Computed values

GGA-PBEsol gives Sc3CuO (Pm-3m, no. 221) a ΔHf of -1.33 eV/atom. r2SCAN+U gives MnV2F6 (P42/mnm) a ΔHf of -2.98 eV/atom. r²SCAN predicts that SrCu9Ge4 (I4/mcm, no. 140) has a ΔHf of -0.17 eV/atom. r²SCAN predicts that Sc4O5 (I4/m, no. 87) has a ΔHf of -3.48 eV/atom. r²SCAN predicts that Mg4Nb2WO12 (R-3, no. 148) has a ΔHf of -2.86 eV/atom. r2SCAN+rVV10 predicts that Bi13As2 (P-3m1, no. 164) has a ΔHf of 0.07 eV/atom. r²SCAN predicts that LiZr3TaN6 (Fdd2, no. 43) has a ΔHf of -1.51 eV/atom. HSE gives MnFeTi2O6 (R3) a ΔHf of -2.62 eV/atom. r²SCAN predicts that stibiotantalite (TaSbO4) has a ΔHf of -2.42 eV/atom. r²SCAN predicts that Ta5N6 (P63/mcm) has a ΔHf of -1.31 eV/atom. r2SCAN+rVV10 predicts that ordered Mg0.5Cd0.5Te (R3m, no. 160) has a ΔHf of -0.77 eV/atom. r²SCAN predicts that Bi3SbAs2 (Cmc21) has a ΔHf of 0.03 eV/atom.